* rhombohedral TiZn₆ [R3̄m, no. 166]: r2SCAN number of electrons in occupied 3d states per Ti atom 3.5, centroid of the occupied Ti 3d PDOS (EF = 0) -1.57 eV, number of electrons in occupied 3d states per Zn atom 10, centroid of the occupied Zn 3d PDOS (EF = 0) -7.54 eV
* tetragonal BaRhPdAs₂ [I4̄m2, no. 119]: r2SCAN number of electrons in occupied 5p states per Ba atom 6.0, centroid of the occupied Ba 5p PDOS (EF = 0) -14.03 eV, number of electrons in occupied 4d states per Rh atom 8.4, centroid of the occupied Rh 4d PDOS (EF = 0) -2.80 eV, number of electrons in occupied 4d states per Pd atom 9.3, centroid of the occupied Pd 4d PDOS (EF = 0) -3.79 eV
* tetragonal Rb₂PdH₄ [P4₂/mnm, no. 136]: r2SCAN number of electrons in occupied 4p states per Rb atom 6.0, DOS-weighted average of E − E_VBM over occupied Rb 4p states -9.99 eV, number of electrons in occupied 4d states per Pd atom 9.3, DOS-weighted average of E − E_VBM over occupied Pd 4d states -1.10 eV, number of electrons in occupied 1s states per H atom 1.3, DOS-weighted average of E − E_VBM over occupied H 1s states -1.65 eV
* tetragonal MgAgZnAl₂ [I4mm, no. 107]: r2SCAN number of electrons in occupied 4d states per Ag atom 9.8, centroid of the occupied Ag 4d PDOS (EF = 0) -5.64 eV, number of electrons in occupied 3d states per Zn atom 9.9, centroid of the occupied Zn 3d PDOS (EF = 0) -7.65 eV, number of electrons in occupied 3p states per Al atom 2.6, centroid of the occupied Al 3p PDOS (EF = 0) -3.56 eV
* tetragonal MgVRh₂ [P4/mmm, no. 123]: r2SCAN number of electrons in occupied 3d states per V atom 3.7, centroid of the occupied V 3d PDOS (EF = 0) -2.51 eV, number of electrons in occupied 4d states per Rh atom 8.5, centroid of the occupied Rh 4d PDOS (EF = 0) -3.07 eV
* monoclinic Zn₃V₂O₈ [C2/c, no. 15]: r2SCAN number of electrons in occupied 3d states per Zn atom 9.9, DOS-weighted average of E − E_VBM over occupied Zn 3d states -4.20 eV, number of electrons in occupied 3d states per V atom 2.9, DOS-weighted average of E − E_VBM over occupied V 3d states -3.18 eV, number of electrons in occupied 2p states per O atom 5.0, DOS-weighted average of E − E_VBM over occupied O 2p states -2.43 eV
* tetragonal GaRuSbO₆ [P4₂nm, no. 102]: r2SCAN number of electrons in occupied 5s states per Sb atom 0.8, DOS-weighted average of E − E_VBM over occupied Sb 5s states -9.24 eV, number of electrons in occupied 5p states per Sb atom 1.1, DOS-weighted average of E − E_VBM over occupied Sb 5p states -6.07 eV, number of electrons in occupied 2p states per O atom 4.9, DOS-weighted average of E − E_VBM over occupied O 2p states -4.07 eV
* monoclinic Rb₄K₂Fe₂O₅ [C2/m, no. 12]: r2SCAN+U number of electrons in occupied 4p states per Rb atom 5.9, DOS-weighted average of E − E_VBM over occupied Rb 4p states -11.28 eV, number of electrons in occupied 3p states per K atom 5.9, DOS-weighted average of E − E_VBM over occupied K 3p states -13.36 eV, number of electrons in occupied 3d states per Fe atom 6.1, DOS-weighted average of E − E_VBM over occupied Fe 3d states -3.11 eV
* trigonal TlScGeI₆ [P312, no. 149]: r2SCAN+rVV10 number of electrons in occupied 6s states per Tl atom 2.0, DOS-weighted average of E − E_VBM over occupied Tl 6s states -4.16 eV, number of electrons in occupied 6p states per Tl atom 1.0, number of electrons in occupied 3d states per Sc atom 1.6, number of electrons in occupied 4s states per Ge atom 2.0, DOS-weighted average of E − E_VBM over occupied Ge 4s states -6.37 eV
* rhombohedral BaNi₂V₂O₈ [R3̄, no. 148]: r2SCAN+U number of electrons in occupied 2p states per O atom 4.9, DOS-weighted average of E − E_VBM over occupied O 2p states -2.54 eV
* Sr2NF [R-3m]: r2SCAN number of electrons in occupied 2p states per N atom 4.9, DOS-weighted average of E − E_VBM over occupied N 2p states -0.35 eV, number of electrons in occupied 2p states per F atom 5.8, DOS-weighted average of E − E_VBM over occupied F 2p states -6.08 eV
* tetragonal Y₂FeIr₄Ge₃ [P4̄m2, no. 115]: r2SCAN number of electrons in occupied 4d states per Y atom 2.0, centroid of the occupied Y 4d PDOS (EF = 0) -2.82 eV, number of electrons in occupied 3d states per Fe atom 6.5, centroid of the occupied Fe 3d PDOS (EF = 0) -3.38 eV, number of electrons in occupied 5d states per Ir atom 8.1, centroid of the occupied Ir 5d PDOS (EF = 0) -3.20 eV
* orthorhombic ScRuCuZn [Pmmm, no. 47]: r2SCAN number of electrons in occupied 3d states per Zn atom 9.9, centroid of the occupied Zn 3d PDOS (EF = 0) -7.37 eV
* cubic BaLaMgNbO₆ [F4̄3m, no. 216]: r2SCAN number of electrons in occupied 5p states per Ba atom 5.9, DOS-weighted average of E − E_VBM over occupied Ba 5p states -10.02 eV, number of electrons in occupied 5d states per La atom 1.1, DOS-weighted average of E − E_VBM over occupied La 5d states -2.45 eV, number of electrons in occupied 4f states per La atom 0.2, DOS-weighted average of E − E_VBM over occupied La 4f states -1.49 eV
* rhombohedral Mg₂Pt₃Ga [R3̄m, no. 166]: r2SCAN number of electrons in occupied 5d states per Pt atom 9.2, centroid of the occupied Pt 5d PDOS (EF = 0) -3.44 eV, number of electrons in occupied 4s states per Ga atom 1.3, centroid of the occupied Ga 4s PDOS (EF = 0) -7.32 eV, number of electrons in occupied 4p states per Ga atom 2.5, centroid of the occupied Ga 4p PDOS (EF = 0) -4.36 eV
* VCo2Ni5 [Fmm2]: r2SCAN number of electrons in occupied 3d states per V atom 3.9, centroid of the occupied V 3d PDOS (EF = 0) -2.70 eV, number of electrons in occupied 3d states per Co atom 7.7, centroid of the occupied Co 3d PDOS (EF = 0) -2.94 eV, number of electrons in occupied 3d states per Ni atom 8.8, centroid of the occupied Ni 3d PDOS (EF = 0) -2.39 eV
* AmHP4O12 [P-1]: r2SCAN number of electrons in occupied 6d states per Am atom 1.1, DOS-weighted average of E − E_VBM over occupied Am 6d states -5.58 eV, number of electrons in occupied 5f states per Am atom 6.2, DOS-weighted average of E − E_VBM over occupied Am 5f states -0.48 eV, number of electrons in occupied 1s states per H atom 0.3, DOS-weighted average of E − E_VBM over occupied H 1s states -9.68 eV
* trigonal PtTeSe [P3m1, no. 156]: r2SCAN+rVV10 number of electrons in occupied 4p states per Se atom 4.4, centroid of the occupied Se 4p PDOS (EF = 0) -3.95 eV
* orthorhombic RbCH₄ [Pnma, no. 62]: r2SCAN+rVV10 number of electrons in occupied 4p states per Rb atom 6.0, centroid of the occupied Rb 4p PDOS (EF = 0) -13.76 eV, number of electrons in occupied 2p states per C atom 3.6, centroid of the occupied C 2p PDOS (EF = 0) -8.16 eV, number of electrons in occupied 1s states per H atom 0.6, centroid of the occupied H 1s PDOS (EF = 0) -8.15 eV
* monoclinic Rb₂TeBr₄F₂ [C2/m, no. 12]: r2SCAN+rVV10 number of electrons in occupied 4p states per Br atom 5.5, DOS-weighted average of E − E_VBM over occupied Br 4p states -1.69 eV, number of electrons in occupied 2p states per F atom 5.6, DOS-weighted average of E − E_VBM over occupied F 2p states -3.79 eV
* C4H12BKO12Sr [P1]: r2SCAN+rVV10 number of electrons in occupied 2p states per C atom 2.2, DOS-weighted average of E − E_VBM over occupied C 2p states -5.66 eV, number of electrons in occupied 2p states per O atom 4.9, DOS-weighted average of E − E_VBM over occupied O 2p states -3.40 eV
* triclinic YPSe₄ [P1̄, no. 2]: r2SCAN+rVV10 number of electrons in occupied 4d states per Y atom 1.7, number of electrons in occupied 3p states per P atom 2.9, number of electrons in occupied 4p states per Se atom 4.4, DOS-weighted average of E − E_VBM over occupied Se 4p states -2.23 eV
* rhombohedral ThReI [R3̄m, no. 166]: r2SCAN+rVV10 number of electrons in occupied 6d states per Th atom 2.7, centroid of the occupied Th 6d PDOS (EF = 0) -2.92 eV, number of electrons in occupied 5f states per Th atom 0.5, centroid of the occupied Th 5f PDOS (EF = 0) -2.24 eV, number of electrons in occupied 5d states per Re atom 5.9, centroid of the occupied Re 5d PDOS (EF = 0) -2.90 eV
* orthorhombic Y₆InAl₅ [Immm, no. 71]: r2SCAN number of electrons in occupied 4d states per Y atom 2.2, centroid of the occupied Y 4d PDOS (EF = 0) -2.14 eV, number of electrons in occupied 5s states per In atom 1.1, centroid of the occupied In 5s PDOS (EF = 0) -6.16 eV, number of electrons in occupied 5p states per In atom 2.2, centroid of the occupied In 5p PDOS (EF = 0) -2.44 eV